Computed values

formula, symmetry, system, functional, result
chalcopyrite lithium gallium ditelluride, -, -, "AMSET without the carriers' screening of phonons (r²SCAN's bands fitted to HSE06's, with spin-orbit coupling)", "AMSET-calculated hole mobility μ_h at 600 K 22 cm2/V·s; (S²σ)_max for hole doping (AMSET, T = 600 K) 11.0 μW/(cm K²); S (AMSET, p = 10¹⁹ cm⁻³, T = 600 K) 357 μV K⁻¹; figure of merit zT at 600 K and optimal hole doping, using an assumed value of κ_l 0.41; AMSET hole mobility along the second-best axis at 600 K 20 cm2/V·s; polar optical phonon scattering rate of holes in the pure crystal at 600 K 119.2 per ps"
Y₂O₂(O₂), C2/m, -, "AMSET without the carriers' screening of phonons (r²SCAN's bands fitted to HSE06's, with spin-orbit coupling)", "AMSET-calculated hole mobility μ_h at 600 K 1 cm2/V·s; (S²σ)_max for hole doping (AMSET, T = 600 K) 3.6 μW/(cm K²); S (AMSET, p = 10¹⁹ cm⁻³, T = 600 K) 557 μV K⁻¹; figure of merit zT at 600 K and optimal hole doping, using an assumed value of κ_l 0.20; AMSET hole mobility along the second-best axis at 600 K 1 cm2/V·s; polar optical phonon scattering rate of holes in the pure crystal at 600 K 604.2 per ps"
MgHg2Se3, Imm2, -, "AMSET without the carriers' screening of phonons (r²SCAN's bands fitted to HSE06's, with spin-orbit coupling)", "AMSET-calculated hole mobility μ_h at 600 K 8 cm2/V·s; (S²σ)_max for hole doping (AMSET, T = 600 K) 9.3 μW/(cm K²); S (AMSET, p = 10¹⁹ cm⁻³, T = 600 K) 424 μV K⁻¹; figure of merit zT at 600 K and optimal hole doping, using an assumed value of κ_l 0.37; AMSET hole mobility along the second-best axis at 600 K 6 cm2/V·s; polar optical phonon scattering rate of holes in the pure crystal at 600 K 275.5 per ps"
Cu₂ZnSiSe₂S₂, Pc, "temperature: 600, bands: hse06, carriers: holes, doping: 19", "AMSET without the carriers' screening of phonons (r²SCAN's bands fitted to HSE06's, with spin-orbit coupling)", AMSET-calculated hole mobility μ_h at 600 K 12 cm2/V·s; AMSET hole mobility along the second-best axis at 600 K 11 cm2/V·s; fraction of hole scattering due to polar phonons in the pure crystal at 600 K 97 %; polar optical phonon scattering rate of holes in the pure crystal at 600 K 122.0 per ps; hole mobility at p = 10¹⁹ cm⁻³ and 600 K (AMSET) 9 cm2/V·s; p-type conductivity at p = 10¹⁹ cm⁻³ and 600 K (AMSET) 15 S/cm